- m-zirconia, point defect Pd_Zr, charge -1, spin 1/2, about C1 symmetry, nucleus: O with 1 Pd at 2.14 Å and 3 Zr at 2.16 to 2.27 Å, 2.14 Å from the atom with the most spin: HSE06 PAW-sphere p spin population of the atom 0.011 electrons
- alpha-alumina, point defect Rhᵢ, charge 0, spin 1/2, about C1 symmetry, nucleus: O with 4 Al at 1.91 to 2.06 Å and 1 Rh at 2.26 Å, 2.26 Å from the atom with the most spin: HSE06 PAW-sphere p spin population of the atom 0.040 electrons
- α-quartz silica in P3₂21, no. 154, S_O–P_Si complex, charge 0, spin 1/2, about C1 symmetry, nucleus: O with 2 Si at 1.61 Å, 4.81 Å from the atom with the most spin: HSE06 (remark: this charge is never the stable one) PAW-sphere p spin population of the atom 0.007 electrons
- monoclinic hafnium oxide in P2₁/c, no. 14, Y_Hf–Sn_Hf complex, charge 0, spin 1/2, about C1 symmetry, nucleus: O with 1 Sn at 2.01 Å, 1 Hf at 2.10 Å, 1 O at 2.23 Å and 1 Y at 2.39 Å, 2.23 Å from the atom with the most spin: HSE06 PAW-sphere p spin population of the atom 0.307 electrons
- wurtzite AlN in P63mc, Sc on Al's site next to a vacancy of N, charge 0, spin 1/2, about Cs symmetry, nucleus: N with 4 Al at 1.87 to 1.89 Å, 3.62 Å from the atom with the most spin, mean of 2 alike: HSE06 PAW-sphere p spin population of the atom 0.029 electrons
- rutile germanium dioxide, Al_Ge–Al_Ge complex, charge 0, spin 1, about Cs symmetry, nucleus: O with 1 Ge at 1.97 Å and 2 Al at 1.98 to 2.02 Å, with the most spin: HSE06 PAW-sphere p spin population of the atom 0.683 electrons
- β-silicon nitride, point defect Rhᵢ, charge 0, spin 1/2, about C1 symmetry, nucleus: N with 3 Si at 1.75 Å and 1 Rh at 2.38 Å, 2.38 Å from the atom with the most spin: HSE06 PAW-sphere p spin population of the atom 0.014 electrons
- antiferrodistortive strontium titanate, point defect Ag_Ti, charge -2, spin 1/2, about Ci symmetry, nucleus: O with 1 Ti at 1.80 Å, 1 Ag at 2.15 Å and 3 Sr at 2.53 to 2.98 Å, 2.15 Å from the atom with the most spin, mean of 2 alike: HSE06 (remark: some of the distortion may be the host's own) PAW-sphere p spin population of the atom 0.057 electrons
- β-gallium oxide, Ti_Ga–Li_Ga complex, charge +1, spin 1, on the Ga site with 4 O at a mean 1.84 Å and the Ga site with 6 O at a mean 2.00 Å, about C1 symmetry, nucleus: O with 3 Ga at 1.85 to 2.01 Å, 3.93 Å from the atom with the most spin: HSE06 PAW-sphere p spin population of the atom 0.146 electrons
- wurtzite GaN in P63mc, K on Ga's site, charge 0, spin 1, about Cs symmetry, nucleus: N with 4 Ga at 1.92 to 1.96 Å, 2.84 Å from the atom with the most spin, mean of 2 alike: HSE06 PAW-sphere p spin population of the atom 0.031 electrons
- HfZrO₄ (HZO) in Pc, no. 7, V_O–Ta_Hf complex, polar orthorhombic phase, Hf and Zr in alternate (001) planes, charge -2, spin 1/2, on the O site with 1 Hf and 2 Zr at a mean 2.11 Å, about C1 symmetry, nucleus: O with 2 Zr at 2.08 to 2.20 Å, 1 Hf at 2.15 Å and 1 Ta at 2.38 Å, 2.38 Å from the atom with the most spin: HSE06 PAW-sphere p spin population of the atom 0.008 electrons
- hexagonal boron nitride, V_B–N_B complex, at the measured lattice, charge -2, spin 1/2, about C1 symmetry, nucleus: N with 1 N at 1.42 Å and 2 B at 1.46 to 1.52 Å, 1.42 Å from the atom with the most spin: HSE06 PAW-sphere p spin population of the atom 0.005 electrons